DFT results

formula & space group & case & method & remark & result \\
\hline
Ir on Ta's site in amorphous Ta2N & - & mean over sites & PBEsol on r2SCAN geometries & not checked against measurements; a learned potential made the glass & substitution energy (against bulk Ir and bulk Ta) 1.43 eV \\
wurtzite Al0.75Sc0.25N with O on 6.25% of the anion sites and compensating vacancies on 2.08% of the cation sites & - & (0001) film at 0% biaxial strain, one quasi-random Al35Sc12N45O3 cell, single domain & r2SCAN+rVV10 & not checked against measurements & piezoelectric constant e33 2.05 C/m²; piezoelectric constant e31 -0.66 C/m²; piezoelectric constant e15 -0.27 C/m²; piezoelectric constant e31,f of a clamped film -1.65 C/m² \\
gaseous [Y(vinyl)3]2 & - & - & PBE0-D3(BJ) & - & shortest Y-C distance (centre to ligand) 2.313 Å; longest Y-C distance (centre to ligand) 2.630 Å; intrinsic atomic orbital charge on the central Y 1.09 e; Bader charge on the central Y 1.98 e; distance between the two central atoms 2.888 Å \\
OH⁻ attack on a Si(OH)F$_2$-OSiH$_3$ cluster representing SiO$_2$ with Si–O bond rupture in aqueous medium & - & microsolvated by 3 extra waters, 1 mol/L etchant, associative route, not the most favorable path found & DLPNO-CCSD(T)/CBS//B3LYP-D4 plus ωB97M-V/SMD solvation & this method missed its lab check & Gibbs energy barrier at 25 °C (largest rise from the reactants or any minimum reached first) 67.9 kJ/mol \\
SiC & P63mc & 4H polytype, in compression along [2-1-10], other stresses relaxed & DFT (r2SCAN) & past the first instability in r2SCAN & true compressive stress (at 18% compressive strain) 145.2 GPa; true compressive stress (at 20% compressive strain) 151.3 GPa; true compressive stress (at 21% compressive strain) 148.5 GPa; true compressive stress (at 22% compressive strain) 137.7 GPa \\
amorphous InGaZnO$_4$ (a-InGaZnO$_4$) & - & O atom (bonded to 1 In and 3 Zn; 3.48 Å from the defect) at an O vacancy holding one H (charge -1; as H on metal; the missing O was bonded to 1 Ga and 2 Zn; nearest metals Zn at 1.9 Å, Ga at 2.0 Å, Zn at 2.1 Å, Ga at 2.6 Å and Zn at 2.9 Å) & LAK on r2SCAN geometries & such values missed their lab check; a learned potential made the glass; metals trap two of the electrons, and in HSE06 such forms are almost never as stable as charge +1; includes a lasting rearrangement of the glass; the sign means little, as η is near 1 & quadrupole coupling C_Q of ¹⁷O 3.04 MHz \\
La$_2$Ni$_5$C$_3$ & #127 & r2SCAN-relaxed structure & hybrid DFT (HSE06) & - & product ρλ of resistivity and mean free path (constant mean free path, along a) 78.5 ×10⁻¹⁶ Ω m²; product ρλ of resistivity and mean free path (constant mean free path, along c) 67.6 ×10⁻¹⁶ Ω m²; product ρλ of resistivity and mean free path (constant mean free path, from the conductivity's mean over directions) 74.5 ×10⁻¹⁶ Ω m² \\
bare TiN(100) & - & reaction Zr(NMe2)4 → C8H23N4Zr* + H* (by C-H scission, on the surface's metal atoms; Zr(NMe2)4 = tetrakis(dimethylamido)zirconium) at a full inhibitor layer of aniline (bound by aniline → C6H6N* + ½ H2; 4.5 per nm²), 1.78 nm² cell, gas at 10 Pa & transition-state theory on r2SCAN+rVV10 & not checked against measurements; a higher saddle may lie on the way; an unconfirmed saddle; assumes that the H is carried off; its electronic state is in doubt; with estimated vibrations & log10 of the net rate per site in s⁻¹, ignoring competing reactions (150 °C) -34.6; log10 of the net rate per site in s⁻¹, ignoring competing reactions (250 °C) -29.5; log10 of the net rate per site in s⁻¹, ignoring competing reactions (350 °C) -25.9 \\